First-principles data

Q: What does r2SCAN give for monoclinic lanthanum zinc fluoride (LaZnF5) (C2/c)?
A: The shear modulus is 24.8 GPa, the Young's modulus is 67.6 GPa, the Poisson ratio is 0.36, the density is 4.37 g/cm³, the hydrostatic bulk modulus is 80.3 GPa and the universal anisotropy index is 5.4.

Q: What does r2SCAN give for La2PdGa3 (Fmmm)?
A: The mean Bader charge (La) is 1.51 e, the mean Bader charge (Pd) is -1.09 e and the mean Bader charge (Ga) is -0.64 e.

Q: What does r2SCAN give for hexagonal lanthanum platinum phosphide (LaPtP) (P63/mmc)?
A: The wavelength (dip in reflectance) is 510 nm and the reflectance (dip in reflectance) is 34 %.

Q: What does r2SCAN give for cubic TaMoZn4 intermetallic (F-43m)?
A: The interband ε2 (3 eV) is 22 and the interband ε2 (5 eV) is 7.8.

Q: What does r2SCAN give for tetragonal Zn5Ga3 intermetallic (I-4m2)?
A: The mean Bader charge (Zn) is 0.05 e and the mean Bader charge (Ga) is -0.09 e.

Q: What does r2SCAN+U give for trigonal barium yttrium vanadium fluoride (Ba2YV2F11) (P32)?
A: The mean Bader charge (Ba) is 1.74 e, the mean Bader charge (Y) is 2.38 e, the mean Bader charge (V) is 1.61 e and the mean Bader charge (F) is -0.83 e.

Q: What does r2SCAN+rVV10 give for monoclinic strontium palladium phosphide (Sr8Pd2P) (C2/m)?
A: The volume is 41.4 Å³/atom.

Q: What does r2SCAN give for monoclinic cobalt nickel germanide (CoNi3Ge4) (Pm)?
A: The unscreened plasma energy of free electrons is 3.90 eV, the least unscreened plasma energy over polarisations is 2.76 eV, the lowest plasmon is 19.10 eV, the sunlight absorbed by an opaque piece is 47 %, the daylight through a 10 nm film is 21 % and the width of hyperbolic range is 0.00 eV.

Task: estimate the r2SCAN+SOC result for hexagonal vanadium rhodium phosphide (VRhP) (P-62m).
Answer: magnetic anisotropy constant 0.22 MJ/m³ and magnetic anisotropy energy 0.055 meV per magnetic atom

Task: estimate the HSE06 result for HfZrGe2 (Pmc21).
Answer: calculated band gap with spin-orbit coupling 0.00 eV

Q: What does r2SCAN give for Ra2ScO3F (I4mm)?
A: The distance to the next valence band is 0.18 eV.

Task: estimate the r2SCAN result for Hf2Co3Pt3 (Pmmm).
Answer: resistivity times mean free path along worst axis 52.4 ×10⁻¹⁶ Ω m² and spin polarisation of current -28 %